Calculated properties

Q: What does HSE06 with spin-orbit coupling where it matters, over all directions give for VCu3Se2S2 in Cmm2?
A: The CBM effective mass is 2.20 m_e.